{"compound": "monoclinic CoF3", "space_group": "No. 15", "system": "double counting: following, kelvin: 600", "method": "PBEsol+DMFT at 600 K, paramagnetic", "energy gap from paramagnetic DMFT [eV]": 4.0, "largest dynamically screened local magnetic moment along a single axis in the paramagnetic phase (DMFT) [μ_B]": 3.8, "maximum DMFT instantaneous local moment √⟨m_z²⟩ [μ_B]": 3.83}